Calculated properties

Calculations on Mn substituting for Pd (6-fold site) in Pd16Se7 (I-43m) (1 in 32) with DFT (PBEsol) yield a N(E) within ~0.4 eV of E_F of 0.545 states/eV per atom, a spin polarisation of the electronic states near the Fermi level of 2.20 %, a net magnetic moment of the simulation cell (spin only) of 4.557 μB and a maximum spin magnetic moment on a single atom of 3.971 μB.